Calculated properties

| Compound | Symmetry | Case | Theory | Remark | Maximum stable charge state [e] | Lowest stable charge state [e] |
|---|---|---|---|---|---|---|
| ordered In₀.₂₅Al₀.₇₅P | P4̄3m | Ru in an interstitial position (Ruᵢ), ordered alloy | r²SCAN with HSE06 band edges | a lower state may be missing | 2 | -2 |